When interstitial O paired with F sitting off-centre in the Mo vacancy in Mo (molybdenum) (Im-3m) (108-site supercell) is calculated with r2SCAN meta-GGA, the F–O separation in the most stable configuration found is 2.43 Å.